r²SCAN gives an aluminum interstitial defect in α-silicon nitride a nearest-neighbour Al–N distance, charge state -5 of 1.81 Å.
rev-vdW-DF2 gives the band of the skeletal bend at C bonded to three C and Ru (mixed with the C-C stretch of CH2 bonded to two C; skeletal bend at CH bonded to two C and Ru; the lower in wavenumber of 2 such; one mode per cell) at the reacting site after the step Ru(EtCp)2 → C14H17Ru* + H* (Ru(EtCp)2 dissociates at a C-H bond of an ethyl's CH3) on clean Ir(111) surface (1.0 nm² cell) (remark: not checked against measurements; the product may have lower forms) an infrared intensity I_⊥ (per cell, field perpendicular to the surface plane) of 0.1 km/mol.
r2SCAN+rVV10 predicts that a surface O atom (bonded to Si, and to O of the adsorbate; 1.3 Å below the adsorbate-free surface's top heavy atom) beside adsorbed atomic O on low (α) cristobalite SiO2(101) with 4.9 Si-H per nm² (coverage 0.61 per nm²) (remark: at best metastable, as a reacted form is lower; a bond of the surface opens) has an interatomic distance between bonded O and Si atoms of 1.66 Å and a length of the O–O bond to the adsorbate of 1.49 Å.
transition-state theory on RPBE with PBEsol's prefactor predicts that Pb_1 on Hf(0001) (remark: the same calculation in r2SCAN+rVV10 missed its lab check on barriers; the slab's magnetism may be an artefact; only a scale, as the barrier is under 3 kT) has a Γ_hop per path in the easiest direction at 250 °C of 7.8e+10 s⁻¹ and a Γ_hop per path in the easiest direction at 400 °C of 1.4e+11 s⁻¹.
GGA-PBEsol gives an ordered alloy formed by replacing 1 out of every 16 W atoms with Si in W (tungsten) (space group Im-3m) (neutral W15Si cell of symmetry Pm-3m, in tension along [100], other stresses relaxed) a tensile stress (true) at 1% extension of 3.56 GPa, a tensile stress (true) at 2.5% extension of 8.57 GPa, a tensile stress (true) at 5% extension of 15.5 GPa, a tensile stress (true) at 7.5% extension of 20.6 GPa, a tensile stress (true) at 10% extension of 23.3 GPa and a tensile stress (true) at 12.5% extension of 24.6 GPa.
r2SCAN+rVV10 gives GaN(10-10), with one NH2 on each top Ga and one H on each top N, after adsorbing 2.0 HCl per nm² (0.99 nm² cell) a mean net atomic charge (Bader) of added H with 1 N neighbours of 0.48 e and a r(H-N), average bond length for added H atoms bonded to 1 N of 1.050 Å.
HSE gives N on O's site near the interface of amorphous Al2O3 on amorphous InGaZn4O7 (6.4 Å into the amorphous InGaZn4O7 from interface 1) (remark: one site in one model; a metastable level; the glass itself may hold the carrier; a nearby site is lower; a lower state of another sort isn't counted; includes a wider rearrangement of the stack; this method missed its lab check) an ε(+5/+4) − E_VBM, a-InGaZn4O7 of 1.62 eV.
r2SCAN ΔSCF predicts that Be on Si's site next to Cl on C's site in 4H-SiC (space group P63mc) (4H polytype, charge -1, on the Si site with 4 C at 1.88 to 1.89 Å and the C site with 4 Si at 1.88 to 1.90 Å, atom: Be with 3 C at 1.81 Å and 1 Cl at 2.22 Å, part of the defect) (remark: such values missed their lab check, which had only other elements; functionals differ on Be's initial-state shifts) has an initial-state term of ΔE_B(Be 1s) (reference: Be on the Si site, defect charge -2) of 0.92 eV and a final-state contribution to the Be 1s core-level shift relative to Be on the Si site in charge state -2 of 0.25 eV.